DFT results

| Compound | Case | Theory | Remark | Distance from Zn to its nearest bonded O neighbour [Å] | Longest Zn–O bond length [Å] |
|---|---|---|---|---|---|
| a-InGaZnO4 (6.9 OH/nm²) | surface Zn atom (bonded to 4 O; 2.5 Å below the adsorbate-free surface's top heavy atom) beside intact adsorbed SiMe2(NMe2)2, surface concentration Γ = 0.86 nm⁻² | r2SCAN+rVV10 | one small patch, and a learned potential made the glass; the surface is metastable, as it has a lower form; a bond of the surface opens | 1.88 | 2.04 |